V2AlC MAX phase (P63/mmc), Cl substituting for C, 1 in 8 by PBEsol+DMFT → largest paramagnetic-state d-shell local moment at long times 0.208 μ_B, maximum instantaneous local moment of a d shell 1.855 μ_B